Calculations on calcium at the zirconium position (Ca_Zr) in HZO (HfZrO₄) (P1̄) (ordered alloy) with DD-RSH-CAM yield a closest calcium–oxygen distance, charge state +2 of 2.16 Å, a displacement of Ca from the lattice site in charge state +2 of 0.24 Å, a closest calcium–oxygen distance, charge state +1 of 2.16 Å, a displacement of Ca from the lattice site in charge state +1 of 0.27 Å, a closest calcium–oxygen distance, charge state 0 of 2.21 Å and a displacement of Ca from the lattice site in charge state 0 of 0.21 Å.